formula; theory; Ti-C distance in the transition state (breaking bond) [Å]; C-H distance in the transition state (forming bond) [Å]; magnitude of the transition state's imaginary frequency (rigid slab) [cm-1]; net Bader charge on the adsorbate in the transition state [e]; zero-point correction to the forward barrier [eV]
Langmuir–Hinshelwood step Ti(CH₃)₂Cl₂* + H* → Ti(CH₃)Cl₂* + CH₄* on the Al-terminated (110) face of γ-TiAl; rev-vdW-DF2; 2.26; 1.57; 1138; -1.68; -0.04
the reaction Ti(N(CH3)2)2(CH3)Cl* + H* → Ti(N(CH3)2)2Cl* + CH4* on Al-terminated Al3Ti(110); rev-vdW-DF2; 2.29; 1.50; 1001; -1.52; -0.02